Calculated properties

otherwise unpassivated Si(001)-(2×1), reaction Ga(CH3)2* → GaCH3* + CH3* (decomposition of an adsorbed fragment; the group's CH3 moves to a surface Si atom that is three or more bonds from its site, and its Ga atom bonds to a surface Si atom that is two bonds from its site) at the two atoms of one dimer (Si-Ga(CH3)2 and Si-CH3), 2.36 nm² cell
functional: r²SCAN+rVV10
TS distance between the C and Si atoms that become bonded: 2.39 angstrom
TS distance between the Ga and Si atoms that become bonded: 4.00 angstrom
d(Ga–C) at the TS (bond cleaved): 2.13 angstrom
lower bound on the magnitude of the imaginary frequency at the transition state: 210 cm^-1

stepped 4H-SiC(0001) surface with bilayer steps, H-terminated except at the reaction site, reaction C3H8(g) → CH(CH3)2* + H* (dissociative adsorption; CH(CH3)2 goes to the Si atom and H to the C atom) at an atom of a step's edge and a top atom bonded to it (bare C and bare Si), 2.62 nm² cell
functional: r²SCAN+rVV10
TS distance between the C and Si atoms that become bonded: 2.24 angstrom
TS distance between the H and C atoms that become bonded: 1.64 angstrom
d(C–H) at the TS (bond cleaved): 1.32 angstrom
lower bound on the magnitude of the imaginary frequency at the transition state: 1132 cm^-1